1. Ag1 Al2 La1 Pd2 (P-3m1): optB88-vdW electronic DOS in a window of about ±0.4 eV centered on the Fermi energy 0.571 states/eV per atom
2. Gd2 K1 Rb1 S2 Se2 (Pm), m/n superlattice, m = 2, n = 2: DFT-PBEsol average bond length from Rb to its 6 closest atoms 3.319 Å, average bond length from K to its 6 closest atoms 3.272 Å
3. Au1 Cu1 In1 Ni1 (P42/mmc): DFT-PBEsol electronic DOS in a window of about ±0.4 eV centered on the Fermi energy 0.411 states/eV per atom
4. Pt3PdCoNiSi3Ge3 (Pm), 1 + 1 superlattice: DFT-HSE06 formation energy per atom -0.4 eV/atom
5. Ag1 Cu1 N4 P2 (I-4), m/n superlattice, m = 1, n = 1: DFT-PBEsol volume per atom 10 Å^3/atom
6. Ga1 Nb1 Zr1 (P4/nmm): SG4 electronic DOS in a window of about ±0.4 eV centered on the Fermi energy 0.804 states/eV per atom
7. Co4 Ni1 Pt1 (Pmn21), m/n superlattice, m = 2, n = 2: DFT-r2SCAN net magnetization 1.4 μ_B/atom
8. rock-salt GaTe (Fm-3m): DFT-r2SCAN a 5.859 Å, mass per unit volume 6.517 g/cc, mean nearest-neighbor separation 2.929 Å, average bond length from Ga to its 6 closest atoms 2.929 Å; vs measured: GaTe (monoclinic, C2/m): density 5.44 g/cm³
9. B4 Mo1 Nb1 Re1 V1 (Amm2), m/n superlattice, m = 2, n = 2: DFT-PBEsol formation energy per atom -0.6 eV/atom
10. Al2 Br1 Cl1 S1 Se1 (Pm), m/n superlattice, m = 1, n = 1: PET-OMAD-S+D3(BJ) (machine-learned potential) formation energy per atom -1.2 eV/atom
11. C1 N1 Zr2 (Pmmm), m/n superlattice, m = 3, n = 3: DFT-r2SCAN average bond length from C to its 6 closest atoms 2.321 Å
12. Cd1 Sb2 Sr1 (P4/nmm): DFT-r2SCAN formation energy per atom -0.7 eV/atom